HfPdSb [P-62m] by N12 => computed VBM–CBM gap 0.0 eV
SSeTeZn3 [Imm2] by PBEsol => B0 63 GPa
AlCuS4Zn2 [I-42m], substitutional titanium impurity at the aluminum site, on 1 of 5 sublattice sites by r2SCAN+rVV10 => cell spin magnetic moment 1 μ_B, largest on-site spin moment 0.820 μ_B
GeS3Se5Sn3 [P3m1], substitutional chromium impurity at the tin site (site 2 of 3), on 1 of 12 sublattice sites by MACE-MPA-0 (machine-learned potential) (remark: doubtful: it includes the strain energy of another functional's geometry) => substitution energy -0.1 eV
C2N2NbZr3 [P-6m2] by HISS => DOS within ~0.2 eV of EF 0.299 states/eV per atom
I3K2Na [Immm], neutral potassium vacancy, 30-atom simulation cell, with respect to the elemental phases by PBEsol => defect formation enthalpy ΔHf 4.2 eV
AgGaTe3Zn [Cm], (010) slab, 4.3-Å-thick slab by HSE12 => computed VBM–CBM gap 2.8 eV
Ge7Mo3SiTa [Pm] by r²SCAN => lattice parameter a 6.361 Å, cell length b 3.441 Å, unit-cell parameter c 8.639 Å
AlNbPd5 [P4/mmm], substitutional copper impurity at the palladium site (11-fold site), on 1 of 20 sublattice sites by SevenNet-l3i5 (machine-learned potential) => substitution energy 0.9 eV
Ag3Te [P63/mmc] by PET-MAD-S 1.6 (machine-learned potential) => formation enthalpy 0.0 eV/atom
I5KRb4 [Immm], neutral potassium interstitial, 30-atom simulation cell, with respect to the elemental phases by r²SCAN => defect formation enthalpy ΔHf 1.8 eV
Mn2SSe2 [R-3m], sheet, 2 layers by HSE06 => DOS within ~0.2 eV of EF 0.207 states/eV per atom, near-EF spin polarization 100 %, largest on-site spin moment 4.247 μ_B
CdZn4S3Se2 [I-4m2] by vdW-DF-C09 => computed VBM–CBM gap 1.4 eV
Ag6As2Sr [P4/mmm], substitutional copper impurity at the silver site (site 1 of 3), on 1 of 24 sublattice sites by WC (remark: doubtful: it includes the strain energy of another functional's geometry) => substitution energy 0.4 eV
tetragonal zircon bismuth vanadium tetraoxide [I41/amd], substitutional sulfur impurity at the oxygen site, on 1 of 24 sublattice sites by PBEsol => substitution energy 3.2 eV
cubic inverse perovskite Ca3GeO by r²SCAN => speed of sound (longitudinal, polycrystalline) 6.464 km/s, vt (polycrystal) 4.090 km/s, elastic-constant Debye temperature TD 485.8 K
BiInTe2 [R-3m] by HSE06 (remark: doubtful: it includes the strain energy of another functional's geometry) => formation enthalpy -0.3 eV/atom
AlAsGa6P6 [R3m], neutral gallium vacancy (site 4 of 6), 42-atom simulation cell, with respect to the elemental phases by PBEsol (remark: doubtful) => defect formation enthalpy ΔHf 3.1 eV
Bi6I12PbPt [R-3], substitutional bromine impurity at the iodine site (3-fold site), on 1 of 24 sublattice sites by HSE06+D3(BJ) (remark: doubtful: it includes the strain energy of another functional's geometry) => substitution energy -0.1 eV
GaGe2Sb [I-42d], (110) surface, 10.4 Å film by r²SCAN => DOS within ~0.2 eV of EF 0.126 states/eV per atom
AlGa3SSe3 [P3m1], substitutional chlorine impurity at the selenium site (site 6 of 6), on 1 of 18 sublattice sites by r2SCAN+D3(BJ) => lattice parameter a 3.705 Å, unit-cell parameter c 32.00 Å, ⟨d⟩ from the doped site to its 3 NNs 2.545 Å, change in cell volume per atom -0.226 %
Co4RuSi5 [P4/mmm] by PET-OMat-S (machine-learned potential) => Voigt–Reuss–Hill shear modulus 62.06 GPa, Hill Young's modulus EH 169.5 GPa, stiffness matrix element C11 267.4 GPa, stiffness matrix element C12 205.8 GPa, stiffness matrix element C13 167.4 GPa, stiffness matrix element C33 274.9 GPa
Co3Cu3Pt [R3m], (11-20) slab, 6.4-Å-thick slab by vdW-DF2 => DOS within ~0.2 eV of EF 1.025 states/eV per atom, near-EF spin polarization -66.74 %, largest on-site spin moment 1.861 μ_B
Pd5Sn [C2/m], (100) slab, 8.3-Å-thick slab by r²SCAN => average nearest-neighbor distance 2.717 Å, height difference between the highest and lowest nuclei in the film 6.797 Å, smallest interatomic separation 2.693 Å